DFT results

## CuZn (space group R-3m), (11-20) surface, 5.2 Å film
DFT (LDA) results
density of states within about 0.2 eV of the Fermi level: 0.336 states/eV per atom

## CuAu-type NaBi, (101) surface, d_slab = 11.3 Å
DFT-PBE results
remark: doubtful
density of states within about 0.2 eV of the Fermi level: 0.483 states/eV per atom

## tetragonal WSi2 (space group I4/mmm), (001) surface, 7.8 Å film
r2SCAN+SOC results
density of states within about 0.2 eV of the Fermi level: 0.489 states/eV per atom

## orthorhombic Fe₂Co (space group Fmmm, #69)
RPBE results
density of states within about 0.2 eV of the Fermi level: 0.601 states/eV per atom
mean Fermi velocity: 4.099 10⁵ m/s
spin polarisation near the Fermi level: -35.73 %
largest spin moment on one atom: 2.488 μB

## hexagonal NbMoAs₂ (space group P-6m2, #187), (11-20) surface, d_slab = 7.9 Å
DFT-PBEsol results
density of states within about 0.2 eV of the Fermi level: 0.797 states/eV per atom

## MnP-type NiSi (space group Pnma), (001) surface, 8.3 Å film
DFT-PBE results
density of states within about 0.2 eV of the Fermi level: 0.517 states/eV per atom

## hexagonal close-packed Ti, (11-20) surface, d_slab = 4.4 Å
DFT-PBE results
density of states within about 0.2 eV of the Fermi level: 1.876 states/eV per atom

## PtCuAl4 (space group Cmme), (110) surface, 4.4 Å film
DFT-PBE results
density of states within about 0.2 eV of the Fermi level: 0.295 states/eV per atom

## orthorhombic FeNiB₂ (space group Pmn2₁, #31)
DFT-PBE results
remark: doubtful
density of states within about 0.2 eV of the Fermi level: 0.367 states/eV per atom

## 211 MAX phase Zr₂CAl, (10-10) surface, d_slab = 5.7 Å
DFT-PBE results
density of states within about 0.2 eV of the Fermi level: 0.887 states/eV per atom

## NbWGe₂Si₂, (100) thin film, thickness t ≈ 12 Å (ordered-cell indices), V substitution at the outermost Ge sites
DFT-PBEsol results
density of states within about 0.2 eV of the Fermi level: 0.665 states/eV per atom

## RuCuAl4 (space group I422), (100) surface, 11.9 Å film
DFT-PBEsol results
density of states within about 0.2 eV of the Fermi level: 0.517 states/eV per atom

## rhombohedral Ag (space group R-3m, #166)
DFT (LDA) results
density of states within about 0.2 eV of the Fermi level: 0.273 states/eV per atom
mean Fermi velocity: 13.55 10⁵ m/s

## cubic NiAg₃ (space group Pm-3m, #221), (111) surface, d_slab = 11.3 Å
DFT-PBE results
remark: doubtful
density of states within about 0.2 eV of the Fermi level: 0.530 states/eV per atom

## W2MoGeSi5 (space group Cm), (010) surface, 6.8 Å film
DFT-PBEsol results
density of states within about 0.2 eV of the Fermi level: 0.700 states/eV per atom

## MoSi₂, (001) thin film, ~8 Å thick, outermost Si replaced by Al
optB86b-vdW results
density of states within about 0.2 eV of the Fermi level: 0.715 states/eV per atom

## ThCr2Si2-type BaRu2As2 (space group I4/mmm), (101) surface, 7.9 Å film
DFT-PBE results
density of states within about 0.2 eV of the Fermi level: 0.951 states/eV per atom

## tetragonal PrSbTe (space group P4/nmm, #129)
r2SCAN+rVV10 results
density of states within about 0.2 eV of the Fermi level: 0.236 states/eV per atom
spin polarisation near the Fermi level: 21.76 %
largest spin moment on one atom: 1.880 μB

## orthorhombic FeB₄, (010) surface, d_slab = 7.9 Å
DFT-PBE results
remark: doubtful
density of states within about 0.2 eV of the Fermi level: 0.365 states/eV per atom

## CoNiCu (space group P3m1), (11-20) surface, 3.8 Å film
DFT-PBE results
density of states within about 0.2 eV of the Fermi level: 1.269 states/eV per atom
spin polarisation near the Fermi level: -73.50 %
largest spin moment on one atom: 1.916 μB

## fluorite-type CoSi₂, (111) surface, d_slab = 18.4 Å
DFT (LDA) results
density of states within about 0.2 eV of the Fermi level: 0.474 states/eV per atom

## monoclinic NbWO₄ (space group Cm, #8), nanosheet, 1-layer
DFT (LDA) results
density of states within about 0.2 eV of the Fermi level: 0.326 states/eV per atom

## bcc Fe, (111) surface, d_slab = 9.0 Å
WC results
density of states within about 0.2 eV of the Fermi level: 1.172 states/eV per atom
spin polarisation near the Fermi level: 6.11 %
largest spin moment on one atom: 2.804 μB

## orthorhombic PtNiSi₂ (space group Pmn2₁, #31), (100) surface, d_slab = 3.5 Å
DFT-PBE results
density of states within about 0.2 eV of the Fermi level: 0.608 states/eV per atom